Computed values

Formula	Symmetry	System	Functional	Bader charge of the Nb atom in charge state +2 [e]	Bader charge of the Nb atom in charge state +1 [e]
yttrium aluminum nitride YAl3N4	Cm	Nb-for-Y substitution, ordered phase of the alloy	DFT (r2SCAN)	2.35	2.02